DFT results

Compound & Space group & Case & Theory & Remark & Electron effective mass m* [m_0] \\
\hline
Na3VTe4 & P-43m & on the lattice of Ag3VTe4 & PBEsol & - & 1.36 \\
post-aragonite CaCO3 & Pmmn & at 4 GPa & rSCAN & doubtful & 1.77 \\
N5O2Ta2Y3 & I4/mmm & at 10 GPa & PBEsol & doubtful: the gap is so narrow that the bands may be inverted & 0.09 \\
zincblende MgTe & - & at 1.5 GPa & MGGAC & - & 0.38 \\